Simulation summary

Q: What does HSE06 ΔSCF on r2SCAN geometries give for a Ga atom (neighbours O at 1.87, 1.88 and 1.90 Å; H at 1.55 Å; nearest metal Zn at 2.83 Å; 1.55 Å from the defect) at an O vacancy holding two H (charge 0; as two H on metals; the missing O was bonded to 3 Ga; nearest metals Ga at 2.1 Å, Ga at 2.3 Å, Ga at 2.9 Å, Zn at 3.0 Å and Ga at 3.2 Å) in amorphous In-Ga-Zn oxide (In:Ga:Zn = 1:4:1) (remark: not checked against measurements; a learned potential made the glass; includes a lasting rearrangement of the glass)?
A: The Ga 2p core-level shift (CLS) from the mean Ga binding energy in the pristine film is -0.18 eV.

Task: estimate the LAK ΔSCF on r2SCAN geometries result for a Ga atom (neighbours O at 1.85, 1.88 and 1.88 Å; H at 1.66 Å; nearest metal Ga at 2.97 Å; 1.66 Å from the defect) at an O vacancy holding two H (charge 0; as two H on metals; the missing O was bonded to 3 Ga; nearest metals Ga at 1.8 Å, Ga at 1.9 Å, Ga at 2.0 Å, Ga at 2.8 Å and Ga at 3.2 Å) in Ga2O3 in the amorphous phase (remark: not checked against measurements; a learned potential made the glass).
Answer: Ga 2p core-level shift (CLS) from the mean Ga binding energy in the pristine film 0.10 eV